## Ba2Cu3O4Cl2 (I4/mmm, tetragonal)
LDA results
calculated band gap: 0.00 eV